{"formula": "Na2IrO4 (001) surface", "sg": "C2/m", "case": "15.7 Å slab", "xc": "r²SCAN", "near-Fermi-level density of states (DOS, window half-width ≈ 0.2 eV) [states/eV per atom]": 0.508, "spin polarization near the Fermi level [%]": 99.49, "maximum local spin moment [μB]": 0.541}
{"formula": "YPd2Ga", "case": "(100) film, about 7 Å thick", "xc": "HISS", "near-Fermi-level density of states (DOS, window half-width ≈ 0.2 eV) [states/eV per atom]": 0.516}
{"formula": "TiCo (001) surface", "sg": "Cmcm", "case": "7.9 Å slab", "xc": "HSE12", "near-Fermi-level density of states (DOS, window half-width ≈ 0.2 eV) [states/eV per atom]": 0.296}
{"formula": "Sc3Ir2Zn (101) surface", "sg": "P4/mmm", "case": "12.1 Å slab", "xc": "HSE12", "near-Fermi-level density of states (DOS, window half-width ≈ 0.2 eV) [states/eV per atom]": 0.352}
{"formula": "LaY5Bi6", "sg": "C2/m", "case": "(010) surface, 13.4 Å film", "xc": "GGA-PBEsol", "near-Fermi-level density of states (DOS, window half-width ≈ 0.2 eV) [states/eV per atom]": 0.312}
{"formula": "CoPt8 (110) surface", "sg": "I4/mmm", "case": "11.7 Å slab", "xc": "GAM", "near-Fermi-level density of states (DOS, window half-width ≈ 0.2 eV) [states/eV per atom]": 1.284, "spin polarization near the Fermi level [%]": -41.27, "maximum local spin moment [μB]": 2.259}
{"formula": "Y3NiSn5", "sg": "P-62m", "case": "(10-10) surface, 6.6 Å film", "xc": "GGA-PBEsol", "near-Fermi-level density of states (DOS, window half-width ≈ 0.2 eV) [states/eV per atom]": 0.570}
{"formula": "Ti2FeCoSb2", "sg": "R3m", "xc": "GGA-PBEsol", "near-Fermi-level density of states (DOS, window half-width ≈ 0.2 eV) [states/eV per atom]": 1.048, "spin polarization near the Fermi level [%]": -45.99, "GH [GPa]": 60.15, "Young's modulus E in the Hill approximation [GPa]": 159.1, "elastic stiffness c11 [GPa]": 224.3, "elastic stiffness c12 [GPa]": 107.7}